Computed values

Formula  Symmetry  Functional  Result
SrCaCo<sub>4</sub>Ga<sub>2</sub>B<sub>2</sub>  C2, no. 5  r2SCAN  average distance from Ga to its 4 nearest neighbors 2.258 Å; average distance from B to its 4 nearest neighbors 2.046 Å
In<sub>4</sub>AlGaTe<sub>2</sub>Se<sub>4</sub>  Cm, no. 8  HSE06+D3  average distance from Ga to its 4 nearest neighbors 2.581 Å; average distance from Al to its 4 nearest neighbors 2.651 Å
Ag2Ga2SeTe3  C2  r2SCAN  average distance from Ga to its 4 nearest neighbors 2.589 Å
CaLaGaS4  P21/m  HSE06  average distance from Ga to its 4 nearest neighbors 2.256 Å
Ga2AlTe3  C2/m  HSE06+D3  average distance from Ga to its 4 nearest neighbors 2.628 Å
Ga<sub>4</sub>TeSe<sub>2</sub>S  P2/m, no. 10  HSE06+D3  average distance from Ga to its 4 nearest neighbors 2.471 Å
Ga<sub>6</sub>P<sub>5</sub>As  C2, no. 5  HSE06  average distance from Ga to its 4 nearest neighbors 2.382 Å
Mg<sub>2</sub>Al<sub>3</sub>GaTe<sub>8</sub>  C2, no. 5  HSE06  average distance from Ga to its 4 nearest neighbors 2.640 Å; average distance from Al to its 4 nearest neighbors 2.630 Å